1. Zn4Ge4TeSe3 (P3m1): HSE06 (remark: doubtful: this method may have relaxed the cell to another structure than the given one) elastic constant C$_{44}$ 12.08 GPa, highest zone-center phonon frequency of the computed cell 220.3 cm⁻¹
2. Co2 In1 Nb2 (101) (No. 127), 8.4 Å thick film: BLYP D(E) averaged from about 0.2 eV below to about 0.2 eV above E$_F$ 0.948 states/eV per atom